Computed values

Formula	Space group	System	Theory	Remark	Final-state energy EFS for NH₃ dissociation (adjacent fragments, RPBE) [eV]
MgTi3Co4	R-3m	(0001) surface	RPBE	on the Co side of (0001), next to Co and Ti	-1.51
In1 Zn2 Zr1 (111)	P4/mmm	-	RPBE	on (111), next to Zn and Zr	-0.80